crystal & space group & system & theory & remark & result \\
\hline
solid Ni & Fm-3m & etch reaction Ni(s) + 2 HCl(g) + PMe3(g) → NiCl2(PMe3)(g) + H2(g) & RPBE//r2SCAN+rVV10 & only r2SCAN+rVV10 has a lab check's verdict; a structure isn't fully relaxed; another spin state is close in energy & overall reaction energy, normalised to the number of atoms removed -0.45 eV \\
rhombohedral ordered PbZr0.5Ti0.5O3 & R3m & Ni at the Ti position (NiTi) & HSE06 hybrid DFT & - & nearest-neighbour Ni–O distance, charge state +2 1.82 angstrom; Ni off-site displacement, q = +2 0.36 angstrom; nearest-neighbour Ni–O distance, charge state -1 1.90 angstrom; Ni off-site displacement, q = -1 0.16 angstrom; nearest-neighbour Ni–O distance, charge state -2 2.06 angstrom; Ni off-site displacement, q = -2 0.09 angstrom \\
sinoite (disilicon dinitride oxide) & - & F at the O position neighboring a N antisite on the O site (FO–NO), charge +1, spin 1/2, about Cs symmetry, nucleus: Si with 1 O at 1.62 Å and 3 N at 1.71 to 1.74 Å, 4.18 Å from the atom with the most spin, mean of 2 alike & DD-PBE0 on HSE06 geometries & - & net unpaired spin inside the atomic Voronoi polyhedron 0.002 electrons \\
amorphous In-Ga-Zn oxide (In:Ga:Zn = 5:1:6) & - & O atom (neighbours In at 2.03 Å (which has 5 O), In at 2.05 Å (5 O), In at 2.24 Å (6 O)), defect-free, quenched sample 6, 1 eV broadening, energy scale calibrated to ZnO's measured peak & LAK with a full core hole on r2SCAN geometries & such values missed their lab check; a learned potential made the glass & photon energy at which the O K-edge absorption cross section first reaches 0.25 Mb 531.07 eV; normalized first moment of the O K-edge XAS spectrum over 528–548 eV 537.93 eV; O K-edge XAS peak position (1st of 3 peaks) 532.6 eV; E_peak (O K-edge XAS, 2nd of 3 peaks) 537.3 eV; photon energy at the 3rd of 3 O K-edge absorption maxima 543.3 eV \\
reaction Si2H6* → 2 SiH3* on Si-terminated IrSi(011) (axes b < a < c) precovered with 4.4 PF3 per nm² & - & 1.57 nm² cell & harmonic transition-state theory on optB88-vdW//rev-vdW-DF2 & the same calculation in rev-vdW-DF2 missed its lab check on clean surfaces' barriers; only an estimate, as no saddle converged; further bonds break past the saddle & log10 kf(200 °C) in s⁻¹ -5.3; log10 kf(300 °C) in s⁻¹ -2.6; log10 kf(400 °C) in s⁻¹ -0.6; log10 of the reactive uptake coefficient at 300 °C, excluding site blocking by the layer -14.0 \\
HCOOH* → HCOO* + H* on Ru(0001) precovered with 9.8 O/nm² & - & 1.02 nm² cell & harmonic transition-state theory on RPBE//rev-vdW-DF2 & any barrier to entering the layer is left out & log10 of the reactive uptake coefficient at 300 °C, excluding site blocking by the layer -9.5 \\
single Ti adatom at a close-packed step on vicinal W(110) & - & - & transition-state theory on RPBE with r2SCAN+rVV10's prefactor & the same calculation in r2SCAN+rVV10 missed its lab check on barriers; the prefactor is assumed, and may be tenfold off & exchange rate per path for step descent at 25 °C 5.7e-15 s⁻¹; exchange rate per path for step descent at 100 °C 1.4e-09 s⁻¹; exchange rate per path for step descent at 250 °C 0.0018 s⁻¹; exchange rate per path for step descent at 400 °C 4.5 s⁻¹ \\
gaseous AuI2 & - & name: gold diiodide & G0W0@ωB97X-D3(BJ)//ωB97X-D3(BJ) & not checked against measurements & binding energy of occupied level 1 counted down from the HOMO, degenerate levels counted once 9.2 eV; binding energy of occupied level 2 counted down from the HOMO, degenerate levels counted once 9.2 eV; binding energy of occupied level 3 counted down from the HOMO, degenerate levels counted once 9.4 eV; binding energy of occupied level 4 counted down from the HOMO, degenerate levels counted once 9.8 eV; binding energy of occupied level 5 counted down from the HOMO, degenerate levels counted once 10.2 eV; binding energy of occupied level 6 counted down from the HOMO, degenerate levels counted once 10.6 eV \\
P_i in amorphous Ta50Si20N30 & - & relaxed from the largest voids, mean over sites & PBEsol on r2SCAN geometries & not checked against measurements; a learned potential made the glass; the glass settled further at some sites & dissolution energy relative to bulk P -0.19 eV \\
F-Si(100) surface (2×1, 1 F on each dimer atom) & - & etch step (*Si)2SiF2 + Cl2(g) → (*Si)SiClF2 + *SiCl (Cl2 breaking the Si-Si back bond; once the site has reacted with 1 F2), 1.18 nm² cell & transition-state theory on HSE06-D3(BJ)//r2SCAN+rVV10 & r2SCAN+rVV10 missed its lab check on barriers; a lower path may exist; for an etchant aimed at that atom, though a free one may go elsewhere & log10 of the elementary-step rate per free surface site in s⁻¹ from the gas at p = 1 Torr and T = 25 °C -9.2; log10 of the elementary-step rate per free surface site in s⁻¹ from the gas at p = 1 Torr and T = 250 °C -4.2; log10 of the elementary-step rate per free surface site in s⁻¹ from the gas at p = 1 Torr and T = 600 °C -1.4; log10 of the elementary-step rate constant in s⁻¹ from the adsorbed state at T = 25 °C -2.8; log10 of the elementary-step rate constant in s⁻¹ from the adsorbed state at T = 250 °C 3.5 \\
pristine (001) facet of monoclinic-phase ZrO2 & - & ordered monolayer of the thiol C8H18S (R-SH → RS* + H*, R = octyl, H* on a surface anion), 2.48 molecules per nm², 2 per cell & rev-vdW-DF2 & this kind of calculation missed its lab check; such changes were mostly too negative; the surface may rebuild to a lower form; includes a rearrangement of the surface & work function shift ΔΦ on coating (vacuum-level step, excluding band bending) -0.68 eV \\
cubic platinum dialuminide & Fm-3m & Fe at the Pt position (FePt) & PBEsol on r2SCAN geometries & not checked against measurements & Fe impurity formation energy, referenced to bulk Fe and bulk Pt 2.59 eV \\
tetragonal SrTiO3 & I4/mcm & Ni on Ti's site, net spin 0 μB at charge 0 and 1 μB at charge -1 & r2SCAN + one-dimensional multiphonon theory with HSE06 coupling & one charge is never the lowest (negative U); depends on the cell's size; may include a distortion of the host itself; other routes probably dominate; such values missed their lab check badly, and real capture can be far faster & hole capture cross-section σp at 300 K via direct multiphonon emission, defect charge q = -1 before capture 7.6e-16 cm² \\
(111) surface of iridium with 25% of its fcc hollows occupied by oxygen in a 2×2 superstructure & - & surface Ir atom (bonded to 9 Ir, and to Cl of the adsorbate; 1.2 Å below the adsorbate-free surface's top heavy atom) beside intact adsorbed MoOCl4, coverage 0.98 per nm² & r2SCAN+rVV10 & at best metastable, as a reacted form is lower & lower end of the Ir–Ir bond-length range 2.68 angstrom; longest Ir–Ir bond length 2.76 angstrom; bond length between surface Ir and adsorbate Cl 2.43 angstrom \\
SiO2(101) (α-cristobalite, 4.9 single silanols/nm²) & - & band of the O-H stretch of OH bonded to Si (one mode per cell) at the reacting site before the step O-SiMe3* + SiCl4 → O-SiCl3* + SiMe3Cl (earlier: SiMe3(NMe2) binds at O-H and loses NMe2 as HNMe2), 1.6 nm² cell & HSE06-D3(BJ) & not checked against measurements & per-cell infrared absorption intensity for light polarized normal to the surface 36 km/mol \\
a-In-Ga-O (cation ratio In:Ga = 2:1) & - & In atom (bonded to 6 O; to 5 O without the defect; 3.58 Å from the defect) at an O vacancy (charge +2; the missing O was bonded to 2 In and 1 Ga; nearest metals Ga at 1.9 Å, In at 2.5 Å, In at 2.8 Å, In at 3.2 Å and In at 3.6 Å) & r2SCAN meta-GGA & not checked against measurements; a learned potential made the glass; includes a lasting rearrangement of the glass; without the cell's charged background, about 0.2 eV higher per unit of positive charge; with the core hole its sign may differ & ΔEB(In 1s, initial state) with respect to the pristine-film In average -0.17 eV; In 1s BE shift (initial state only, same atom, defective minus pristine) -0.09 eV \\